First-principles data

- monoclinic BaP$_2$ in No. 14, (1 0 $\bar{1}$) surface, outermost layer Ba, subsurface Ba and P: r2SCAN+rVV10 E$_{vac}$ − E$_F$ 2.86 eV
- zircon-type hafnium orthosilicate, C hopping between interstitial positions, net charge +4: RPA+ on r2SCAN's orbitals (remark: this method missed its lab check) E$_m$ along [0 0 1] 2.20 eV
- CaIn2P2 in P63/mmc, In vacancy, in the growth that favours it most: r2SCAN with HSE06 band edges formation energy at the VBM for charge state -3 2.95 eV
- monoclinic Al$_2$Sr$_3$As$_4$ in No. 15, point defect $\mathrm{Cr_{Al}}$: r2SCAN+rVV10 with HSE06 band edges (remark: further charges may be stable) zero-phonon line for electron capture in charge state 0 1.08 eV, Franck–Condon shift for electron capture at charge 0 0.27 eV, mean phonon energy E$_{ph}$ for capture of an electron by the 0 charge state 24 meV, lower bound on the HR factor for electron capture at charge 0 11.4, classical NMP barrier (e⁻ capture, initial charge state 0) 0.59 eV, vertical emission energy for radiative electron capture by the 0 state 0.81 eV
- orthorhombic Ag$_4$La$_3$Si$_4$ in No. 71, (0 1 0) surface, outermost layer Ag4La3Si4, subsurface Ag4La3Si4: r²SCAN E$_{vac}$ − E$_F$ 3.74 eV
- monoclinic BiSbTe$_3$ in No. 10: r2SCAN+rVV10 with HSE06 band edges p-type doping limit above the VBM -0.31 eV, n-type Fermi-level limit below the conduction band edge 0.11 eV
- cubic Cd$_8$Te$_7$Se in No. 216, (1 1 0) surface, outermost layer half a layer of Cd$_4$Te$_4$, subsurface Cd$_4$Te$_3$Se, from the bulk band edges: HSE06 ionization potential 5.91 eV
- rhombohedral Sr$_2$OCN$_2$ in No. 166, point defect $\mathrm{Ho_{Sr}}$: r2SCAN with HSE06 band edges (remark: further charges may be stable; 4f levels left out) (+1/−1) charge transition level above the VBM 4.64 eV, (+1/−1) charge transition level below the CBM 0.28 eV
- tetragonal HgCuAgSiS$_4$ in No. 82, point defect $\mathrm{v_{Cu}}$: r2SCAN with HSE06 band edges acceptor ionization energy (0/−1) 0.06 eV, (0/−1) charge transition level below the CBM 1.40 eV
- monoclinic CoV$_2$O$_{10}$P$_2$ in No. 14, (0 0 1) surface, outermost layer O, subsurface half a layer of P and 2 O: r2SCAN+U surface relaxation Δz of the outer O atoms (relative to the slab center, outward positive) -0.11 Å
- MnPd7 in Cmmm, (041) surface, ending in MnPd7 over MnPd7: r²SCAN azimuthally averaged tensile surface stress 2.0 N/m
- trigonal HfBiSbO$_6$ in No. 163, (0001) surface, outermost layer half a layer of Bi, subsurface 3 O, from the bulk band edges: HSE06 electron affinity χ 2.43 eV
- rutile stannic oxide, S hopping between interstitial positions, doubly positive: r²SCAN (remark: this method missed its lab check) E$_m$ along [0 0 1] 1.29 eV
- tetragonal Ru$_2$MgO$_6$ in No. 136, (1 1 0) surface, outermost layer 2 O, subsurface O: r²SCAN surface relaxation Δz of the outer O atoms (relative to the slab center, outward positive) -0.01 Å
- rhombohedral Ba$_2$MgB$_2$O$_6$ in No. 166, point defect $\mathrm{v_{Ba}}$, at the defect's most favorable μ limit: r2SCAN with HSE06 band edges (remark: further charges may be stable) formation energy ΔE$_f$ with the Fermi level at the center of the bandgap -1.50 eV
- orthorhombic Cs$_2$P$_3$ in No. 69, (0 0 1) surface, outermost layer half a layer of Cs, subsurface P, from the bulk band edges: r2SCAN+rVV10 (remark: The ionisation energy lies outside the usual range, so it may be wrong) electron affinity χ 0.39 eV